First-principles data

According to LDA, Al-doped rutile TiO₂ with 2 Al replacing Ti and 1 O vacancy per 16 formula units (lowest arrangement found, (001) film at 0% biaxial strain, space group Fmm2, the ideal rutile cell's axes a ≤ b) (remark: not checked against measurements; functionals disagree on whether it's polar; undoped rutile TiO2 comes out much too soft; includes local shifts around the defects) has an average polar displacement of Ti along a of 0.034 Å, a mean polar displacement Δ_Ti along b of 0.034 Å and an average Ti polar off-centering along c of 0.000 Å.

At the r²SCAN+rVV10//rev-vdW-DF2 level, 1/2 Mn₂(CO)₁₀(s) → MnC₅O₅(g) (molecular crystal, SG C2/c, 2 f.u./primitive cell) (remark: the same calculation in rev-vdW-DF2 missed its lab check on differences between like compounds) shows an energy of sublimation in the static-lattice approximation of 135.1 kJ mol⁻¹ and a sublimation enthalpy ΔH_sub at 298 K of 128.7 kJ mol⁻¹.